Computed values

crystal & system & theory & remark & result \\
\hline
SiHI$_2$ adsorbed on the Ru/Si-terminated (110) facet of RuSi with CsCl-type structure at an F precoverage of 12.3 per nm² & 0.97 nm² cell & RPBE//rev-vdW-DF2 & the same calculation in rev-vdW-DF2 missed its lab check on clean surfaces; the surface itself rearranges; the layer rearranges into a lower form than its reference; the layer has a lower arrangement that the search missed; may include a further rebuilding of the surface & formation energy E$_f$ with respect to gaseous HI, SiH$_4$ and H$_2$ -0.72 eV \\
Al(Me-amd)(C2H5) adsorbed on Al/Ru-terminated RuAl(110) & Me-amd: N,N'-dimethylacetamidinate & optB88-vdW//rev-vdW-DF2 & the same calculation in rev-vdW-DF2 missed its lab check & ΔE$_{form}$ (ref. Al(s), CH$_4$(g), NH$_3$(g), H$_2$(g)) 2.31 eV \\
Zr(CH3CH(CH2)CH3)F3 adsorbed on Al-terminated D023-ZrAl3(110) & - & rev-vdW-DF2 & this method missed its lab check & ΔE$_{form}$ (ref. Zr(s), CH$_4$(g), HF(g), H$_2$(g)) -4.46 eV \\
CH$_2$CH$_2$OH on Me-amd-precovered Ir(111) (2.5 Me-amd/nm²) & 1.61 nm² cell, Me-amd: N,N'-dimethylacetamidinate & RPBE//rev-vdW-DF2 & the same calculation in rev-vdW-DF2 missed its lab check on clean surfaces & formation energy E$_f$ with respect to gaseous CH$_4$, H$_2$O and H$_2$ 3.25 eV \\
Hf(N(CH3)2)2CpN adsorbed on Hf/N-terminated HfN(100) & - & rev-vdW-DF2 & this method missed its lab check & ΔE$_{form}$ (ref. Hf(s), CH$_4$(g), NH$_3$(g), H$_2$(g)) 4.39 eV \\
interstitial O near the interfaces of SiO$_2$ on 4H-SiC(0001) and (000-1) & 7.2 Å into the 4H-SiC from interface 1, the Si face, (0001), of 4H-SiC against SiO2, bonded to 1 C + 2 Si at charge +2, bonded to 4 Si at charge -2, Fermi level at the VBM of 4H-SiC, against O2 molecules & HISS & one site in one model; not checked against measurements & ΔE$_f$, charge state +2 0.40 eV; ΔE$_f$, charge state 0 0.94 eV; ΔE$_f$, charge state -1 5.60 eV; ΔE$_f$, charge state -2 6.73 eV \\
an O vacancy near the interface of HfO2 on Ga-terminated GaAs(001) & 5.7 Å into the amorphous HfO2 from interface 2, the lower cation-terminated (001) face of GaAs against HfO2, at a site bonded to 3 Hf, Fermi level at the VBM of GaAs, against O2 molecules & HISS & one site in one model; not checked against measurements & ΔE$_f$, charge state 0 6.93 eV \\
interstitial O near the interface of SiO2 on Si3N4 & 5.8 Å into the amorphous SiO2 from interface 1, bonded to 1 O + 1 Si at charge 0, bonded to 2 Si at charge -2, Fermi level at the VBM of amorphous Si3N4, against O2 molecules & HISS & one site in one model; not checked against measurements & ΔE$_f$, charge state 0 1.82 eV \\